{"compound": "a-InGaZnO4", "system": "Ga atom (bonded to 4 O; 2.92 Å from the defect) at interstitial H (charge +1; as a hydroxyl; nearest metals In at 2.5 Å, In at 2.7 Å, Ga at 2.7 Å, Ga at 2.9 Å and In at 3.1 Å)", "method": "DFT (r2SCAN)", "remark": "not checked against measurements; a learned potential made the glass; without the cell's charged background, about 0.2 eV higher per unit of positive charge; with the core hole its sign may differ", "initial-state Ga 1s core-level shift (CLS) from the mean Ga binding energy in the defect-free film [eV]": 0.24, "initial-state Ga 1s core-level shift (CLS) from the same atom's binding energy in the pristine structure [eV]": 0.08}